r²SCAN predicts that Ti16Si32N (space group Pmm2, No. 25) (non-spin-polarized) has a formation enthalpy of -0.51 eV/atom.
r²SCAN gives Y2In (space group Pnma, No. 62) (non-spin-polarized) a crystallographic density Dx of 5.63 g/cc, an energy of cohesion of 4.03 eV/atom and a D(EF) of 0.984 per eV per atom.
r²SCAN+D4 gives TaTe3 (space group Cmcm) a shear modulus G of 25 GPa and an E of 62 GPa.
r²SCAN gives HfZr2N4 (space group Pnma, No. 62) a formation enthalpy of -1.76 eV/atom.
PBEsol predicts that Ni3Si4 (space group R-3m) (compare: mixture) has a PBEsol equilibrium volume of 12.70 Å^3/atom and an E_f (PBEsol) of -0.479 eV/atom.
r²SCAN+rVV10 predicts that Pb(HCO2)2 (space group P212121, No. 19) has a self-trapped hole (STH) level above Ev of 1.34 eV and an EST(h⁺) of 0.411 eV.
r²SCAN+rVV10 gives Ba3Nb2S7 (space group I4/mmm, No. 139) a shear modulus G of 38 GPa and an E of 98 GPa.
HSE06 gives Th2AsON (space group P3m1, No. 156) a calculated VBM–CBM gap of 1.49 eV.